First-principles data

Crystal, Space group, Functional, Result
(XeF₅)(BF₄), No. 85, r2SCAN+D4, D_calc 3.43 g/cm^3; decomposition energy (negative if stable) -39 meV atom⁻¹
CdAuF7, P-1, r²SCAN, D_calc 6.31 g/cm^3; decomposition energy (negative if stable) 14 meV atom⁻¹; atomisation energy per atom 2.69 eV atom⁻¹